Formula; System; Method; Remark; Result
sphalerite zinc(II) selenide; H_i, charge +1, C3v symmetry, local vibrational mode: the highest of 2, mainly a stretch of Se-H; PBEsol at r2SCAN's lattice; -; ω_harm (64-site cell, 1 k-point) 2180 cm^-1
amorphous HfO2 with 6.7 OH/nm²; reaction O-H* + hexyne → O-(hexyne·H)* (hexyne = 3-hexyne), A = 1.19 nm² per cell; rev-vdW-DF2//r2SCAN+rVV10; "r2SCAN+rVV10 missed its lab check on barriers; a lower path may exist; one patch of a glass that a learned potential made"; "activation energy from the adsorbed state 1.65 eV; transition-state energy relative to the separated reactants 0.88 eV"